r2SCAN+SOC predicts that Na3Sr2CaAsSb2 in Amm2 has a hole effective mass (harmonic mean over directions) of 0.303 m_e and a mixing enthalpy with respect to P-62m Na3Sr3AsSb2 and P-62m Na3Ca3AsSb2 of 1.661 meV per atom. HSE gives K2YBiSe3S in Pm a hole effective mass (harmonic mean over directions) of 0.980 m_e and a mixing enthalpy with respect to P2/m K2YBiS4 and P2/m K2YBiSe4 of 1.126 meV per atom. GGA-PBEsol gives Y3ScPt4Sb4 in P-43m a hole effective mass (harmonic mean over directions) of 0.133 m_e, a Hill shear modulus of 54.62 GPa, a VRH Young's modulus of 141.2 GPa, a highest Gamma-point phonon wavenumber of the calculated cell of 232.7 1/cm, a mixing enthalpy with respect to F-43m YPtSb and F-43m ScPtSb of 6.313 meV per atom and a Hill-averaged Poisson ratio of 0.293. TASK gives ScInN2 in Pmm2 (remark: doubtful) a hole effective mass (harmonic mean over directions) of 0.781 m_e. r2SCAN+SOC gives AgSc3As2Se2 in P-4m2 a hole effective mass (harmonic mean over directions) of 1.030 m_e. r²SCAN predicts that RbCa2Cl5 in Immm (remark: doubtful) has a hole effective mass (harmonic mean over directions) of 2.514 m_e. r²SCAN gives BaCu2SnS3Se in P1 a hole effective mass (harmonic mean over directions) of 0.586 m_e and a highest Gamma-point phonon wavenumber of the calculated cell of 365.8 1/cm. r²SCAN gives Ba2SrMoO6 in Fm-3m (remark: doubtful) a hole effective mass (harmonic mean over directions) of 1.978 m_e. GGA-PBEsol gives Fr2Cu2TiTe4 in C222 a hole effective mass (harmonic mean over directions) of 0.839 m_e, a Hill shear modulus of 16.60 GPa, a VRH Young's modulus of 41.26 GPa, a Hill-averaged Poisson ratio of 0.243, a longitudinal sound velocity vl (polycrystalline) of 2.732 km s⁻¹ and a polycrystalline shear wave velocity of 1.592 km s⁻¹. r2SCAN+D3(BJ) predicts that Rb2NaTiOF5 in I4mm has a hole effective mass (harmonic mean over directions) of 3.854 m_e and a highest Gamma-point phonon wavenumber of the calculated cell of 882.8 1/cm. WC gives Sr2Lu2Cu2Se3S3 in Cm a hole effective mass (harmonic mean over directions) of 0.506 m_e. r²SCAN predicts that BaSrCa2O8 in C2/m (remark: doubtful) has a hole effective mass (harmonic mean over directions) of 2.055 m_e. HSE predicts that Gd6TeO12 in R-3 has a hole effective mass (harmonic mean over directions) of 1.758 m_e, a Hill shear modulus of 70.11 GPa, a VRH Young's modulus of 181.5 GPa, a C11 of 237.8 GPa, a C12 of 112.7 GPa and a C13 of 93.33 GPa. TASK gives Cu2ZnBr4 in P-42m a hole effective mass (harmonic mean over directions) of 1.835 m_e. PBEsol+D3 predicts that Zn5S4Se in R3m has a hole effective mass (harmonic mean over directions) of 0.399 m_e. WC gives Cd2InPN4 in Pmn2_1 (remark: doubtful: the gap is so narrow that the bands may be inverted) a hole effective mass (harmonic mean over directions) of 1.010 m_e.